Calculated properties

## tetragonal AlZn2Mo (space group P4/mmm)
r2SCAN results
formation energy per atom: -0.1 eV per atom

## rhombohedral PtV8Ta3 (space group R3m)
r2SCAN results
formation energy per atom: -0.2 eV per atom

## orthorhombic Ga2CuAsSe2 (space group Cmc2_1)
r2SCAN results
mean energy of the filled arsenic 4s states measured from the valence band edge: -10.96 eV
As 4p PDOS per atom integrated over occupied states: 3.9
mean energy of the filled arsenic 4p states measured from the valence band edge: -2.97 eV
Se 4p PDOS per atom integrated over occupied states: 4.5
mean energy of the filled selenium 4p states measured from the valence band edge: -4.32 eV

## monoclinic TiNi2S3 (space group P2_1/m)
r2SCAN+rVV10 results
average Ni Bader charge: 0.37 e
average Ti Bader charge: 1.66 e
average S Bader charge: -0.80 e

## trigonal In2SrGeSi (space group P3m1)
r2SCAN results
rigidity modulus: 29.9 GPa
Young's modulus: 74.8 GPa
Poisson ratio: 0.25
density ρ: 5.26 g/cm^3
bulk modulus: 49.1 GPa
A^U: 0.33

## monoclinic V2ScNaO7 (space group C2)
r2SCAN shifted to the HSE06 gap results
refractive index for 589 nm light polarised at an angle of 18° to the a-axis: 2.00
index of refraction along b at a wavelength of 589 nm: 2.06
refractive index (589 nm, 31° from c): 2.10

## Ta2Nb2C3 (space group C2/m)
r2SCAN results
real part of the dielectric function at 633 nm: 5.8
absorptive part ε_2 of the complex permittivity for 633 nm light: 22

## trigonal PdNbTi (space group P-3m1)
r2SCAN results
Ti 3d PDOS per atom integrated over occupied states: 2.8
DOS-weighted average of E − E_F over occupied Ti 3d states: -1.60 eV
Nb 4d PDOS per atom integrated over occupied states: 4.4
DOS-weighted average of E − E_F over occupied Nb 4d states: -1.77 eV
Pd 4d PDOS per atom integrated over occupied states: 9.1
DOS-weighted average of E − E_F over occupied Pd 4d states: -3.58 eV

## hexagonal IrRhTa (space group P6_3/mmc)
r2SCAN results
Ta-5d N(E_F) per eV per Ta atom: 0.44
Rh-4d N(E_F) per eV per Rh atom: 0.53
Ir-5d N(E_F) per eV per Ir atom: 0.75

## Ca2SnO4 (space group Imma)
r2SCAN results
principal EFG component V_zz at the Sn site: -12.7 ×10²¹ V/m²
Sn-site field-gradient asymmetry parameter: 0.62

## tetragonal Pd2MnMg (space group P4/mmm)
r2SCAN results
local magnetic moment on Mg: -0.03 μ_B
local magnetic moment on Mn: 4.22 μ_B
local magnetic moment on Pd: 0.20 μ_B

## rhombohedral Re2RuBa4O12 (space group R-3m)
HSE06 results
theoretical energy band gap: 1.1 eV

## orthorhombic Pd2Rh2Y7 (space group Imm2)
r2SCAN results
Y-4d N(E_F) per eV per Y atom: 0.92
Rh-4d N(E_F) per eV per Rh atom: 0.25
Pd-4d N(E_F) per eV per Pd atom: 0.12

## triclinic C5H6N2O4 (space group P-1)
r2SCAN+rVV10 results
CBM effective mass: 3.60 m₀

## Sr3Au2Sn3 (space group Cmcm)
r2SCAN results
average Sr Bader charge: 1.37 e
average Au Bader charge: -1.21 e
average Sn Bader charge: -0.56 e

## monoclinic ZrAgTlTeSeS (space group P2_1/m)
r2SCAN+rVV10 results
interband part of Im ε(ω) at a photon energy of 0.5 eV: 0.70
interband part of Im ε(ω) at a photon energy of 0.75 eV: 0.45
interband part of Im ε(ω) at a photon energy of 1 eV: 0.61
interband part of Im ε(ω) at a photon energy of 1.25 eV: 1.6
interband part of Im ε(ω) at a photon energy of 1.5 eV: 3.6
interband part of Im ε(ω) at a photon energy of 2 eV: 6.8

## cubic MnCaO2 (space group Fd-3m)
r2SCAN+U results
valence-band separation E_v1 − E_v2 within the VBM spin channel: 0.00 eV

## tetragonal IrMo (space group P4/mmm)
r2SCAN results
principal EFG component V_zz at the Mo site: 1.12 ×10²¹ V/m²
Mo-site field-gradient asymmetry parameter: 0.00
magnitude of C_Q(Mo): 0.598 MHz
highest-frequency Mo NQR line: 0.179 MHz

## C20H34N4O8Pd (space group P-1)
r2SCAN with spin–orbit coupling results
VB spin splitting: 0.00 meV
valence-band spin-splitting strength α_v: 0.00 eV Å
spin splitting Δ_CB: 0.00 meV
spin-splitting coefficient α for conduction electrons: 0.00 eV Å

## Pd3PtAl3Ge (space group R3)
r2SCAN results
remark: metallic, and in good metals electrons carry most of the heat
Pugh's ratio B/G: 2.47
speed of sound (longitudinal): 5.28 km/s
shear-wave speed c_s: 2.70 km/s
Debye-averaged speed of sound: 3.03 km/s
Debye temperature θ_D: 369 K
minimum lattice thermal conductivity κ_min: 1.0 W/m-K

## monoclinic GaPtMgCa (space group C2/m)
r2SCAN results
remark: metallic, and in good metals electrons carry most of the heat
Pugh's ratio B/G: 2.37
speed of sound (longitudinal): 3.76 km/s
shear-wave speed c_s: 1.95 km/s
Debye-averaged speed of sound: 2.19 km/s
Debye temperature θ_D: 236 K
minimum lattice thermal conductivity κ_min: 0.56 W/m-K

## orthorhombic Pu2CoHgO8 (space group Cmmm)
r2SCAN+U results
density-of-states mass of conduction electrons: 7.1 m₀
conduction-band effective DOS at room temperature: 4.7e+20 cm⁻³
CB1–CB2 separation within the CBM spin channel: 0.06 eV
effective mass of a hole (m*_h): 5.8 m₀
hole DOS effective mass: 7.2 m₀
valence-band effective DOS at room temperature: 4.8e+20 cm⁻³

## MnO(SeO4) (space group C2/c)
r2SCAN+U results
average manganese spin moment with its induced spin polarisation included: 3 μ_B

## trigonal MnGeTeO6 (space group P-31c)
r2SCAN+U results
bulk modulus B: 140 GPa